Calculated properties

* In5Ba2As5 (space group Pnma, orthorhombic): r2SCAN+rVV10 conduction-band effective mass along b 0.16 mₑ, electron effective mass along c 0.31 mₑ, electron effective mass along [100] 1.3 mₑ
* Sr2PI (space group R-3m, rhombohedral): r2SCAN+rVV10 electron effective mass in the ab plane 0.43 mₑ, electron effective mass along c 0.46 mₑ
* SrS2O7 (space group P-1, triclinic): DFT-r2SCAN m_e* (15° from [110]) 0.55 mₑ, m_e* (16° from [101]) 0.70 mₑ, m_e* (23° from [1−1−1]) 0.72 mₑ
* Na2PdN4O8 (space group Pna21, orthorhombic): DFT-r2SCAN conduction-band effective mass along b 1.7 mₑ, electron effective mass along c 14 mₑ, electron effective mass along [100] 29 mₑ
* InZn2LiS4 (space group I-42m, tetragonal): DFT-r2SCAN electron effective mass in the ab plane 0.26 mₑ, electron effective mass along c 0.28 mₑ
* GaInBr2 (space group P21/m, monoclinic): r2SCAN+rVV10 conduction-band effective mass along b 0.17 mₑ, electron effective mass along c 0.29 mₑ, effective mass of electrons normal to the (100) plane 0.43 mₑ
* TiCl4 (space group P21/c, monoclinic): r2SCAN+rVV10 conduction-band effective mass along b 12 mₑ, effective mass of electrons at an angle of 4° to the normal of the (100) plane 14 mₑ, m_e* at 4° from c 46 mₑ
* Ag2YHoTe4 (space group Cmm2, orthorhombic): r2SCAN+rVV10 electron effective mass along c 0.33 mₑ, conduction-band effective mass along b 0.61 mₑ, electron effective mass along [100] 0.98 mₑ
* VFeBiO5 (space group P-1, triclinic): r2SCAN+U m_e* (18° from [101]) 2.8 mₑ, m_e* (9° from [11−1]) 4.8 mₑ, m_e* (17° from [011]) 12 mₑ
* AgNaCsF6 (space group C2, monoclinic): DFT-r2SCAN m_e* (2° from [101]) 10 mₑ
* K2Tl2HgBr6 (space group C2/m): r2SCAN+rVV10 m_e* along [101] 0.77 mₑ, conduction-band effective mass along b 1.3 mₑ, m_e* (3° from [10−1]) 23 mₑ
* C7H5BrN2S (space group P-1): r2SCAN+rVV10 m_e* at 6° from b 3.6 mₑ, m_e* at 10° from c 5.2 mₑ, effective mass of electrons at an angle of 2° to the normal of the (100) plane 23 mₑ
* Ba2TeSe (space group R3m): r2SCAN+rVV10 electron effective mass in the ab plane 0.48 mₑ, electron effective mass along c 0.63 mₑ
* UAsSe4 (space group P2/m, monoclinic): r2SCAN+rVV10 conduction-band effective mass along b 3.1 mₑ, m_e* at 3° from c 3.2 mₑ
* SnCu2CsCl8 (space group P-1, triclinic): r2SCAN+rVV10 m_e* (13° from [10−1]) 37 mₑ
* Ta10MgBa4O30 (space group Imm2, orthorhombic): DFT-r2SCAN electron effective mass along [100] 0.38 mₑ, conduction-band effective mass along b 0.47 mₑ
* CdSbI (space group P21/m, monoclinic): r2SCAN+rVV10 conduction-band effective mass along b 0.12 mₑ, m_e* at 5° from c 0.34 mₑ, effective mass of electrons at an angle of 5° to the normal of the (100) plane 0.84 mₑ
* TlCdVCl6 (space group C2/c): r2SCAN+U+rVV10 effective mass of electrons at an angle of 23° to the normal of the (100) plane 4.6 mₑ, m_e* (3° from [10−1]) 11 mₑ
* CsBe2HP2O8 (space group P-1, triclinic): DFT-r2SCAN m_e* (17° from [1−1−1]) 0.50 mₑ, m_e* at 23° from b 0.51 mₑ, effective mass of electrons at an angle of 20° to the normal of the (100) plane 0.54 mₑ
* K2HgPt(CN)6·2H2O (space group P21/c): r2SCAN+rVV10 conduction-band effective mass along b 0.28 mₑ, electron effective mass along c 0.86 mₑ
* WFeMg2O6 (space group P1, triclinic): r2SCAN+U m_e* (16° from [110]) 2.1 mₑ, m_e* at 16° from b 4.1 mₑ, effective mass of electrons at an angle of 8° to the normal of the ab plane 8.8 mₑ
* anti-Ruddlesden-Popper Sr4P2O (space group I4/mmm, tetragonal): r2SCAN+rVV10 electron effective mass in the ab plane 0.25 mₑ, electron effective mass along c 0.88 mₑ
* NbBa5N5 (space group Pbcm, orthorhombic): DFT-r2SCAN conduction-band effective mass along b 0.43 mₑ, electron effective mass along c 0.54 mₑ, electron effective mass along [100] 0.66 mₑ
* NiAsO4·H2O (space group C2/c, monoclinic): r2SCAN+U electron effective mass at 14° from the a axis 2.3 mₑ, conduction-band effective mass along b 3.4 mₑ, effective mass of electrons at an angle of 14° to the normal of the ab plane 9.3 mₑ